First-principles data

crystal  symmetry  system  theory  remark  result
hexagonal CdS  -  Be(Cd)  DD-RSH-CAM  -  charge-state transition level (+2/0) referenced to the VBM 0.31 eV; charge-state transition level (+2/0) under the CBM 2.50 eV
Si₂CN₄  #41  Tiᵢ  DD-RSH-CAM  a lower state may be missing; less sure for a partly filled d or f shell; a charge may not be stable; this method missed its lab check  charge-state transition level (0/-1) referenced to the VBM 4.95 eV; charge-state transition level (0/-1) under the CBM 2.50 eV; charge-state transition level (-1/-2) referenced to the VBM 5.08 eV; charge-state transition level (-1/-2) under the CBM 2.38 eV
ordered AlSb₀.₅As₀.₅  #115  Ti(Al), an ordered alloy  DD-RSH-CAM  spin-orbit coupling matters here, and is left out; less sure for a partly filled d or f shell; a charge may not be stable; this method missed its lab check  charge-state transition level (+1/0) referenced to the VBM 0.05 eV; charge-state transition level (+1/0) under the CBM 1.37 eV
MgO  -  vanadium substitutional on magnesium, net spin 0 μB at charge +3 and 1 μB at charge +2  HISS  this method missed its lab check  charge-state transition level (+3/+2) referenced to the VBM 0.45 eV; charge-state transition level (+3/+2) under the CBM 7.36 eV
monoclinic ZrO₂  -  Tc(Zr), net spin 1 μB at charge +2 and 2 μB at charge +1  r²SCAN  this method missed its lab check  charge-state transition level (+2/+1) referenced to the VBM 0.73 eV; charge-state transition level (+2/+1) under the CBM 3.42 eV
Al₇BN₈  #8  K(B), an ordered alloy  HSE  a charge may not be stable; the host's gap may be too narrow  charge-state transition level (+4/+3) referenced to the VBM 0.22 eV; charge-state transition level (+4/+3) under the CBM 4.83 eV
HfZrO4  Cmmm  Se on O's site, on the 4j site with 2 Hf + 1 Zr neighbours at a mean 2.10 Å  DD-RSH-CAM  an unsure finite-size correction  charge-state transition level (+6/+4) referenced to the VBM 2.32 eV; charge-state transition level (+6/+4) under the CBM 4.20 eV
zinc blende ZnS  #216  Ir(Zn)  HSE  spin-orbit coupling matters here, and is left out; less sure for a partly filled d or f shell; the host's gap may be too narrow  charge-state transition level (+2/+1) referenced to the VBM 0.32 eV; charge-state transition level (+2/+1) under the CBM 3.05 eV; charge-state transition level (+1/0) referenced to the VBM 0.94 eV; charge-state transition level (+1/0) under the CBM 2.44 eV; charge-state transition level (0/-1) referenced to the VBM 2.57 eV; charge-state transition level (0/-1) under the CBM 0.80 eV
alpha-Al2O3  R-3c  Ge on Al's site next to Si on Al's site, in its lowest form at each charge  r²SCAN  the pair may not be bound; its two charges lie on unlike sites or axes; not checked against measurements  charge-state transition level (+2/0) referenced to the VBM 4.32 eV; pressure coefficient of ε(+2/0) − E_V 26 meV/GPa; rate of change with pressure of E_C − E_T for the (+2/0) level 23 meV/GPa
A-La₂O₃  -  B(La)  G0W0@r²SCAN + r²SCAN relaxation energies  r2SCAN misplaces the host's 4f levels; the carriers may be the host's own; a charge may not be stable; the host's gap may be too narrow; the carriers probably lie mostly on the host's atoms; not converged with the cell's size; not checked against measurements  charge-state transition level (+3/+2) referenced to the VBM 0.30 eV
alpha-CaF₂  -  O(F), net spin 1 μB at charge +2 and 0 μB at charge +1  HSE  -  charge-state transition level (+2/+1) referenced to the VBM 0.89 eV; charge-state transition level (+2/+1) under the CBM 8.56 eV
tetragonal perovskite BaTiO₃  -  Y(Ti)  HSE  the perfect host is probably unstable at 0 K; the host's gap is unsure; set by a bond between the host's own atoms, which hardly bind the guest; not checked against measurements  charge-state transition level (+1/-1) referenced to the VBM 0.42 eV; charge-state transition level (+1/-1) under the CBM 2.93 eV